Q: What does BEEF-vdW give for monoclinic BaSrHfSe4 (#6) (remark: doubtful: it includes the strain energy of another functional's geometry)?
A: The ΔE_mix vs. P21/m Ba2HfSe4 and P21/m Sr2HfSe4 is 9.757 meV/atom.

Task: estimate the BEEF-vdW result for monoclinic ordered Ba0.5Sr1.5HfSe4 (#6) (remark: doubtful: it includes the strain energy of another functional's geometry).
Answer: ΔE_mix vs. P21/m Ba2HfSe4 and P21/m Sr2HfSe4 9.604 meV/atom